Calculated properties

Q: What does r²SCAN give for CsLiCd2Te3 in Pmm2?
A: The volume is 35 Å³ per atom.

Q: What does r2SCAN+D4 give for Ge(NH3)Br2 in P21/m?
A: The density ρ is 3.21 g/cc and the decomposition energy (negative if stable) is 9 meV/atom.

Q: What does LAK give for orthorhombic BaCaSi in Pnma, #62?
A: The theoretical band gap is 0.6 eV.

Task: estimate the r2SCAN+rVV10 result for monoclinic CsBaP$_{7}$ in P2$_{1}$/m, #11.
Answer: density ρ 2.93 g/cc, decomposition energy (negative if stable) 21 meV/atom and cohesive energy per atom 3.67 eV per atom

Q: What does r2SCAN+U give for NiRuO3(OH) in Pm?
A: The volume is 11 Å³ per atom.

Q: What does r²SCAN give for monoclinic K$_{2}$PH$_{2}$ in Cm, #8?
A: The volume is 23 Å³ per atom.

Q: What does r2SCAN+U give for monoclinic Na$_{2}$CrCl$_{4}$ in C2/c, #15?
A: The density ρ is 2.24 g/cc.

Q: What does r²SCAN give for monoclinic K$_{4}$MnN$_{3}$ in C2/m, #12?
A: The magnetic moment is 0.0 μB per atom.

Q: What does HSE give for orthorhombic RbKO in Pnma, #62?
A: The theoretical smallest direct gap is 3.58 eV.

Q: What does HSE give for tetragonal silver thioarsenate in I-42m, #121?
A: The theoretical smallest direct gap is 1.63 eV, the density ρ is 4.73 g/cc and the decomposition energy (negative if stable) is 12 meV/atom.

Q: What does GGA-PBE give for cubic ReBe$_{2}$ in Fd-3m, #227?
A: The magnetic moment is 0.0 μB per atom.

Task: estimate the GGA-PBEsol result for rhombohedral Ba$_{2}$Ag$_{9}$Al$_{8}$ in R-3m, #166.
Answer: volume 19 Å³ per atom

Task: estimate the r²SCAN result for hexagonal Hf$_{2}$Fe$_{3}$Si in P6$_{3}$/mmc, #194.
Answer: density ρ 10.80 g/cc, decomposition energy (negative if stable) -22 meV/atom, cohesive energy per atom 5.71 eV per atom and electronic DOS g(E$_{F}$) 0.35 per eV per atom

Task: estimate the r2SCAN+rVV10 result for orthorhombic Li$_{2}$MgSiS$_{4}$ in Pmn2$_{1}$, #31.
Answer: volume 20 Å³ per atom

Q: What does r²SCAN give for YScNiAl2 in C2/m?
A: The magnetic moment is 0.0 μB per atom.

Q: What does GGA-PBE give for cubic MnSc$_{2}$O$_{4}$ in Fd-3m, #227?
A: The enthalpy of formation is -2.9 eV per atom.

Q: What does r²SCAN give for rhombohedral AuAlS$_{2}$ in R-3m, #166?
A: The volume is 19 Å³ per atom.

Q: What does r2SCAN+rVV10 give for monoclinic europium(II) sulfate in P2$_{1}$/m, #11?
A: The magnetic moment is 1.2 μB per atom.

Task: estimate the r²SCAN result for Si2O(SO4)3 in Ia-3.
Answer: magnetic moment 0.0 μB per atom

Q: What does GGA-PBE give for cubic SnSiO$_{3}$ in Pm-3m, #221?
A: The density ρ is 6.33 g/cc, the decomposition energy (negative if stable) is 487 meV/atom and the cohesive energy per atom is 5.11 eV per atom.

Task: estimate the r²SCAN result for tetragonal Th$_{2}$Ti$_{2}$Sn$_{2}$O$_{3}$ in I4/mmm, #139.
Answer: bulk modulus 119 GPa

Task: estimate the HSE result for trigonal Pb$_{2}$ThSi$_{2}$O$_{8}$ in P3, #143.
Answer: theoretical smallest direct gap 4.17 eV

Task: estimate the r2SCAN+rVV10 result for potassium manganese oxide (KMnO₂) in Cmcm.
Answer: modulus of elasticity in shear 20 GPa and tensile modulus 52 GPa

Q: What does r²SCAN give for cubic Hf$_{2}$MoIn in Fm-3m, #225?
A: The magnetic moment is 0.0 μB per atom.

Q: What does r²SCAN give for tetragonal Mg$_{2}$Re$_{2}$Si$_{2}$C in I4/mmm, #139?
A: The maximum on-site magnetic moment is 0.11 μ_B, the spontaneous magnetization is 0.04 T, the absolute DOS spin polarization at E$_{F}$ is 5 % and the lowest energy among non-FM spin configurations, referenced to FM is 2.3 meV per magnetic atom.

Q: What does r2SCAN+rVV10 give for cubic Rb$_{2}$NaInBr$_{6}$ in Fm-3m, #225?
A: The magnetic moment is 0.0 μB per atom.

Task: estimate the r2SCAN+rVV10 result for rhombohedral YCr$_{2}$NbS$_{6}$ in R-3, #148.
Answer: volume 20 Å³ per atom

Q: What does r2SCAN+U give for tetragonal LiNi$_{5}$O$_{5}$F in P4/mmm, #123?
A: The volume is 9 Å³ per atom.

Task: estimate the r²SCAN result for tetragonal BiRhO$_{4}$ in I4$_{1}$md, #109.
Answer: enthalpy of formation -0.9 eV per atom

Task: estimate the r2SCAN+U result for BaFeSi2O6 in P4/m.
Answer: volume 15 Å³ per atom

Task: estimate the r²SCAN result for orthorhombic BaAl$_{2}$ in Imma, #74.
Answer: volume 27 Å³ per atom

Q: What does r2SCAN+rVV10 give for monoclinic CrP$_{2}$O$_{7}$ in P2$_{1}$, #4?
A: The decomposition energy (negative if stable) is 7 meV/atom.